| Formula | Space group | Functional | Remark | Magnetic moment per atom [Bohr magnetons per atom] |
|---|---|---|---|---|
| Cd2OTe | I-42d | r2SCAN | - | 0.0 |
| Ca2SBr2 | R-3m | r2SCAN+rVV10 | - | 0.0 |
| rhombohedral Ag₂Ba₂Bi₂Mg₂PbTe₆ | R-3m, rhombohedral | r2SCAN+rVV10 | - | 0.0 |
| RuSbTe4 | Pca21 | r2SCAN+rVV10 | - | 0.0 |
| orthorhombic RuSb₄Y₃ | Pmc2₁, orthorhombic | r2SCAN+rVV10 | - | 0.0 |
| low-temperature Ge₃Ru₂ | - | HSE06 | - | 0.0 |
| Co2TiIn | P63/mmc | r2SCAN | - | 0.0 |
| orthorhombic CuGe₃MgN₅ | Cmcm, orthorhombic | r2SCAN | - | 0.0 |
| tetragonal AuV | I4₁/amd, tetragonal | r2SCAN | - | 0.0 |
| tetragonal Ag₂LiO₄V | I4/mmm, tetragonal | r2SCAN | - | 0.0 |
| hexagonal BiC₂CuO₆ | P6₃/mmc, hexagonal | r2SCAN+rVV10 | - | 0.0 |
| NiW2O6 | Pnnm | r2SCAN+U | - | 0.0 |
| orthorhombic AuCrMoO₆Ti | Pmn2₁, orthorhombic | r2SCAN+U | the magnetic order is undecided | 0.4 |
| NiAlTaO6 | P42nm | r2SCAN+U | - | 0.0 |
| orthorhombic Fe₃La₂Sn₅ | Pmma, orthorhombic | r2SCAN | the magnetic order is undecided | 0.8 |
| orthorhombic CrS₄Zn₂ | Pmn2₁, orthorhombic | r2SCAN+rVV10 | - | 0.0 |
| tetragonal SiW₉ | P4/mmm, tetragonal | r2SCAN | - | 0.0 |
| triclinic InLaN₅Sc₃ | P1, triclinic | r2SCAN | - | 0.0 |
| trigonal BiCoGaO₆ | P312, trigonal | r2SCAN+U+rVV10 | - | 0.0 |
| hexagonal Ag₂MnSSe₃ | P6₃/mmc, hexagonal | r2SCAN+rVV10 | - | 0.0 |
| WMo2N6 | P3m1 | r2SCAN | - | 0.0 |
| Fe2CoRhAl4 | R-3m | PBEsol | - | 0.0 |
| orthorhombic Al₂N₄SiZn | Cmc2₁, orthorhombic | r2SCAN | - | 0.0 |
| PtIn2Te5 | R3m | r2SCAN+rVV10 | - | 0.0 |